Calculated properties

## rock-salt strontium oxide
DD-r2SCANH with spin-orbit coupling results
DD-r²SCANH direct–fundamental gap difference Eg,dir − Eg: 0.08 eV

## AcCaSb (space group I4/mmm)
DFT-PBEsol results
theoretical band gap: 0.00 eV

## Li5NBr2 (space group Immm)
DFT (r2SCAN) results
electronic contribution to the dielectric constant: 3.45
frequency of the lowest-lying optical mode: 81 cm⁻¹
frequency of the highest optical mode at the Γ point (LO–TO splitting included): 684 cm⁻¹
ν(Li) for oscillation in unison with its own images: 377 cm⁻¹

## La17Sc15O48 (space group P-1)
DFT (r2SCAN) results
remark: without LO-TO splitting
ω_max(Γ): 667 cm⁻¹